Simulation summary

Q: What does DFT (r2SCAN) give for orthorhombic HfOsGe (hafnium osmium germanide) [Ima2, orthorhombic]?
A: The net spin moment is 0.00 μ_B/atom.

Q: What does DFT (r2SCAN) give for CaAuAs [P63/mmc]?
A: The ΔHf is -1.00 eV/atom.

Task: estimate the DFT (r2SCAN) result for rhombohedral Al2LiO6Sb [R-3, rhombohedral].
Answer: rigidity modulus 122 GPa and Young's modulus 304 GPa

Q: What does hybrid DFT (HSE06) give for rhombohedral La2BeTiO6 (lanthanum beryllium titanium oxide) [R-3, rhombohedral]?
A: The calculated bandgap is 4.79 eV.